Calculated properties

[HSE06] wurtzite gallium(III) nitride, nearest-neighbor C_N–F_i pair (remark: C_N–F_i(+1) can rearrange into a lower defect; the host may rearrange around C_N–F_i(+1); C_N–F_i can rearrange into a lower defect): total magnetization for charge state q = +1 = 1 μB
[HSE06] MgO (space group Fm-3m), Al on Mg's site next to Li on Mg's site: total magnetization for charge state q = +1 = 1 μB, total magnetization for charge state q = 0 = 0 μB